Formula & Space group & Functional & Remark & ΔE_mix vs. I-4m2 ScAgCr2O8 and I-4m2 ScAgW2O8 [meV atom⁻¹] \\
\hline
ScAgCrWO8 & I-4m2, tetragonal & B3PW91 & doubtful: it includes the strain energy of another functional's geometry & 39.32 \\